Simulation summary

r²SCAN run on Mg6TeS5 (#8) finished: volume = 24 Å^3/atom
GGA-PBEsol run on SnPb2Mg2S5 (#160), -2.4% uniaxial strain along [0001] finished: lowest ω_opt(Γ) (< 0 if imaginary) = 39.24 cm⁻¹
r²SCAN run on NdCsS2 (#194), at 2 GPa finished: volume = 30 Å^3/atom
r²SCAN run on L10 PdPt finished: in-plane ρλ product = 4.224 10⁻¹⁶ Ω m², ρλ figure of merit for c-axis transport = 4.545 10⁻¹⁶ Ω m², total energy with respect to the CuPt structure type = 6.65 meV/atom
GGA-PBEsol run on In3Al2N4Sb (Imm2) finished: lowest ω_opt(Γ) (< 0 if imaginary) = 34.95 cm⁻¹
r²SCAN run on MgHf3N4 (Pm-3m) finished: volume = 11 Å^3/atom
BEEF-vdW run on Hf3ScO2S2 (#156), on the lattice of ScHf3C2S2 finished: density of states within about 0.2 eV of the Fermi energy = 0.771 states/eV per atom
DD-PBE0 run on Ti2SiO6 (#5) finished: computed bandgap energy = 6.7 eV
GGA-PBEsol run on IrTi2Mg (#225) finished: lowest ω_opt(Γ) (< 0 if imaginary) = 118.5 cm⁻¹, e-ph coupling constant = 0.601, electron mean free path λ (300 K) = 1.730 nm
PBE0 run on anticotunnite lithia finished: computed lowest direct band-gap energy E_dir = 8.237 eV
LAK run on Bi2LaO4Br (#123) finished: computed bandgap energy = 1.8 eV
PET-OMat-S (machine-learned potential) run on ordered In0.5Ga0.5As0.5P0.5 (#115), +1.5% uniaxial strain along [001] (remark: without LO-TO splitting) finished: highest optical phonon frequency at Γ = 325 cm⁻¹